[DFT-r2SCAN] cubic Y2O3, Si_Y–V_O complex, -1 charge state, on the yttrium site with 6 oxygen neighbors between 2.25 and 2.33 Å: atoms-in-molecules (AIM) charge of one yttrium atom 3.6 Å from the defect's center = 2.13 e, Bader charge of one O atom 3.6 Å from the defect center (lower value of the 2 types at that distance) = -1.48 e, net Bader charge of one oxygen atom located 3.6 Å from the center of the defect, for the higher-valued of 2 kinds of site there = -1.42 e, atoms-in-molecules (AIM) charge of one yttrium atom 3.7 Å from the defect's center = 2.15 e, atoms-in-molecules (AIM) charge of one oxygen atom 3.7 Å from the defect's center = -1.48 e, atoms-in-molecules (AIM) charge of one yttrium atom 4.1 Å from the defect's center = 2.20 e